Simulation summary

Calculations on CaZn2PCl3 [Pm] with GW (G0W0 from HSE06) yield a calculated E_g^dir of 3.795 eV.
Calculations on KScPo2 [P63/mmc] with r²SCAN yield a formation enthalpy of -1.22 eV atom⁻¹.
With r²SCAN, we obtain for SnInAu₂ [#6] a density of states within about 0.2 eV of the Fermi energy of 0.315 states/eV per atom, a mean Fermi velocity ⟨v_F⟩ of 10.91 10⁵ m/s, an isotropically averaged Drude plasma energy of 7.633 eV and a (ρλ)_avg over directions of 10.68 10⁻¹⁶ Ω m².
With PET-OMat-S (machine-learned potential), we obtain for ordered ScSe₀.₅Te₀.₅ [#166] a formation enthalpy of -1.37 eV atom⁻¹.
With r²SCAN, we obtain for In₂Hf₂N [#166] an electrical resistivity at 300 K of 21.8 μΩ cm.
Calculations on Sn₂CdPb₃Se₆ [#38] with GGA-PBEsol yield a density of states within about 0.4 eV of the Fermi energy of 0.079 states/eV per atom.
With r²SCAN, we obtain for Li₆S₂Se [#139] (biaxial ε_∥ = +1.5%, (001) plane) a calculated band gap E_g of 3.66 eV.
With GGA-PBEsol, we obtain for RuNbTaN₃ [#38] (remark: without LO-TO splitting) a top zone-centre optical mode of 606 cm-1.
Calculations on BSeF [#160] with r2SCAN+D3(BJ) yield a formation enthalpy of -1.39 eV atom⁻¹.
Calculations on Pt₂YCa [#38] with r²SCAN yield an electrical resistivity at 300 K of 13.5 μΩ cm.
With HSE, we obtain for ordered MgSe₀.₂₅Te₀.₇₅ [#121] (biaxial ε_∥ = +1.6%, (001) plane) a calculated E_g^dir of 2.986 eV.
Calculations on PtAuWV [#47] (keeping the VWRhPt lattice) with r²SCAN yield a density of states within about 0.2 eV of the Fermi energy of 0.904 states/eV per atom, a mean Fermi velocity ⟨v_F⟩ of 3.387 10⁵ m/s, an isotropically averaged Drude plasma energy of 5.328 eV and a (ρλ)_avg over directions of 8.065 10⁻¹⁶ Ω m².
Calculations on VCsCl₆ [#216] with GGA-PBEsol yield a lowest Γ-point phonon frequency excluding acoustic modes (imaginary reported as negative) of 37.77 cm-1 and a birefringence n_∥ − n_⊥ relative to the optic axis of 0.000.
Calculations on Ga3AlAs3Sb [R3m] with PET-OMat-S+D3(BJ) (machine-learned potential) yield a bulk modulus B_0 of 62 GPa.
Calculations on GaIrLaN [#129] with HSE yield a calculated band gap E_g of 0.00 eV.
Calculations on Ga3Al2BAs6 [P3m1] with GFN1-xTB (tight binding) yield a bulk modulus B_0 of 71 GPa.
Calculations on ScInW2O8 [P-3m1] (at 8 GPa) with HSE yield a calculated E_g^dir of 3.263 eV.
With rVV10, we obtain for TiZr3S5Se3 [P3m1] an elastic constant C44 of 6.19 GPa and a ν_VRH of 0.279.
Calculations on BiTlF₄ [#166] with r²SCAN yield a density ρ of 7.386 g/cc, a mean nearest-neighbor separation of 2.401 Å, an a of 4.144 Å, a c-axis lattice parameter of 22.20 Å and an average Bi-site bond length (4 nearest neighbors) of 2.340 Å.
Calculations on Ga₃AlP₃As [#6] with GGA-PBEsol yield a mean atomic volume of 20.8 A^3/atom.
Calculations on Zn₂Sb [#194] with GGA-PBEsol (remark: doubtful: the cell is unstable against strain in DFT) yield an elastic constant C11 of 39.21 GPa, an elastic constant C12 of 122.7 GPa, an elastic constant C13 of 47.01 GPa, an elastic constant C33 of 85.83 GPa and an elastic constant C44 of 8.36 GPa.
Calculations on MgFePt2 [P4/mmm] (+0.5% biaxial strain in the (001) plane) with HSE yield a calculated band gap E_g of 0.00 eV.
Calculations on Zn₂Mg₂Se₃Te [#8] with r²SCAN (remark: without LO-TO splitting) yield a top zone-centre optical mode of 305 cm-1.
Calculations on Bi₂Cd₂NaK [#99] with GGA-PBEsol yield a mean atomic volume of 31.0 A^3/atom.
Calculations on Ga₄N₃As [#156] (biaxial ε_∥ = -1.5%, (10-10) plane) with GGA-PBEsol yield a density of states within about 0.2 eV of the Fermi energy of 0.122 states/eV per atom and an average in-plane stress (σ_xx + σ_yy)/2 (tensile > 0) of -3.652 GPa.
Calculations on PbSn₂SiO₈ [#35] (keeping the Sn₂GeSiO₈ lattice) with r²SCAN yield a calculated band gap E_g of 2.21 eV.
With MS2, we obtain for NbTiGe [#189] a mean atomic volume of 16.2 A^3/atom.
With PET-MAD-S 1.6 (machine-learned potential), we obtain for RuWO5 [Amm2] a mean atomic volume of 12.9 A^3/atom.
Calculations on Ta₂HfO₇ [#205] with HSE yield a calculated band gap E_g of 5.84 eV.
Calculations on K₂Cs₂OAt₂ [#139] with GGA-PBEsol yield a lowest Γ-point phonon frequency excluding acoustic modes (imaginary reported as negative) of 27.29 cm-1.
With HSE, we obtain for ZnAgNi₂ [#225] (under 16 GPa) (remark: doubtful) a mean Fermi velocity ⟨v_F⟩ of 10.46 10⁵ m/s.
Calculations on GaIn₂BSbP₃ [#25] with GGA-PBEsol yield a bulk modulus B_0 of 75 GPa.